First-principles data

## unsupported (010) nanosheet comprising 6 cationic layers of orthorhombic Pca21-ZrO2, polar axis: c, adsorbed HF: 1 per face, cell area: 27 Å²
PBEsol on r2SCAN+rVV10 geometries results
remark: not checked against measurements; the bare film is only metastable
energy change from the bare film (per HF taken up, negative if favorable): -2.150 eV